First-principles data

GGA-PBE run on hexagonal BZr [P-6m2], no spin finished: shear modulus = 88 GPa, Young's modulus = 222 GPa
r²SCAN run on AlAsO4 [P3121] finished: shear modulus = 27 GPa, Young's modulus = 64 GPa
r²SCAN run on La2IrAu3Ga4 [P-4m2] finished: shear modulus = 27 GPa, Young's modulus = 75 GPa
r²SCAN run on beta-MoSi2 finished: shear modulus = 164.9 GPa, Young's modulus = 397 GPa [experiment: MoSi2 (I4/mmm): Young's modulus 407 GPa; MoSi2 (tetragonal, I4/mmm): shear modulus 166.5 GPa (sample density 6.041 g/cm3, about 97% dense)]
r²SCAN+rVV10 run on tetragonal GeNpTe [I4/mmm] finished: shear modulus = 41 GPa, Young's modulus = 102 GPa
r²SCAN run on Ta2CoBe3 [P63/mmc] finished: shear modulus = 121 GPa, Young's modulus = 297 GPa
r²SCAN+rVV10 run on rhombohedral FSi [R-3m] finished: shear modulus = 22 GPa, Young's modulus = 51.2 GPa
r²SCAN run on orthorhombic CdFO2Sb [Pnma] finished: shear modulus = 24 GPa, Young's modulus = 64 GPa
r²SCAN+rVV10 run on orthorhombic ClO2U [Cmcm] finished: shear modulus = 34 GPa, Young's modulus = 85 GPa
r²SCAN run on cubic InPd4Sb12 [Im-3] finished: shear modulus = 25 GPa, Young's modulus = 67 GPa
GGA-PBE run on cubic O3SiSr [Pm-3m], no spin finished: shear modulus = 144 GPa, Young's modulus = 349 GPa
r²SCAN+rVV10 run on rhombohedral As2Li4Lu [R-3m] finished: shear modulus = 48.5 GPa, Young's modulus = 112 GPa
r²SCAN run on orthorhombic B2Ir2RhY [Cmmm] finished: shear modulus = 126 GPa, Young's modulus = 323 GPa
r²SCAN run on tetragonal Be12C3Ni2 [I4/mmm] finished: shear modulus = 173 GPa, Young's modulus = 394 GPa
r²SCAN run on open-framework Si (Si24) [Cmcm] finished: shear modulus = 52.3 GPa, Young's modulus = 130 GPa [experiment: Si (Fd-3m): shear modulus 66.6 GPa (isotropic aggregate from single-crystal data); Si (diamond, Fd-3m): Young's modulus 169 GPa (298 K, in the (111) plane)]
GGA-PBE run on Ti2Nb3 [C2/m] finished: shear modulus = 30 GPa, Young's modulus = 85 GPa
r²SCAN+rVV10 run on trigonal BeGeN2 [P-3m1] finished: shear modulus = 87 GPa, Young's modulus = 209 GPa
r²SCAN+rVV10 run on Sn16ICl8F55 [Pm] finished: shear modulus = 23 GPa, Young's modulus = 56 GPa
r²SCAN+rVV10 run on SbSeBr [Pnma] finished: shear modulus = 10 GPa, Young's modulus = 26 GPa
GGA-PBE run on hexagonal CoSb2Zr6 [P-62m] finished: shear modulus = 65.2 GPa, Young's modulus = 165 GPa
r²SCAN run on orthorhombic AgAu2Zn [Pmmn] finished: shear modulus = 15 GPa, Young's modulus = 45 GPa
r²SCAN run on orthorhombic NiSi2Y [Cmcm] finished: shear modulus = 72 GPa, Young's modulus = 182 GPa
r²SCAN+rVV10 run on RbAlGe2O6 [C2/m] finished: shear modulus = 40 GPa, Young's modulus = 103 GPa
r²SCAN run on tetragonal Fe2Ge2Ti [I4/mmm] finished: shear modulus = 36 GPa, Young's modulus = 98 GPa
r²SCAN run on TlGaTe2 [I4/mcm] finished: shear modulus = 14.3 GPa, Young's modulus = 36 GPa
GGA-PBE run on LaPt2 [Cmmm] finished: shear modulus = 14.5 GPa, Young's modulus = 41 GPa
r²SCAN+U run on triclinic Cr3O6Ti [P1] finished: shear modulus = 101 GPa, Young's modulus = 263 GPa
r²SCAN run on tetragonal Si2Th3 [P4/mbm] finished: shear modulus = 51 GPa, Young's modulus = 130 GPa
r²SCAN+rVV10 run on trigonal K3O14V5 [P31m] finished: shear modulus = 24 GPa, Young's modulus = 63 GPa
GGA-PBE run on cubic Mg13Y3 [Im-3m] finished: shear modulus = 16 GPa, Young's modulus = 43 GPa
r²SCAN run on tetragonal AlGeRe [P4/nmm] finished: shear modulus = 161.8 GPa, Young's modulus = 384 GPa
GGA-PBE run on orthorhombic AsMoNi [Pnma] finished: shear modulus = 56 GPa, Young's modulus = 154 GPa